formula & space group & case & functional & remark & result \\
\hline
tetragonal Al1 C1 Si1 Y2 & No. 123 & - & HSE & without LO-TO splitting & highest Γ-point phonon frequency 801 cm⁻¹ \\
rhombohedral Ga2 In2 N3 Sb1 & No. 160 & under an applied pressure of 4 GPa & HSE12 & - & theoretical electronic band gap 0.00 eV \\
KMgZnBO3Br2 & R3 & - & PBEsol+U & doubtful: it includes the strain energy of another functional's geometry & mixing energy relative to KZn$_{2}$BO$_{3}$Br$_{2}$ and KMg$_{2}$BO$_{3}$Br$_{2}$ in the R32 structure -1.370 meV per atom \\
rhombohedral Al3 Nb2 W1 & No. 166 & - & GGA-PBEsol & without LO-TO splitting & highest Γ-point phonon frequency 554 cm⁻¹ \\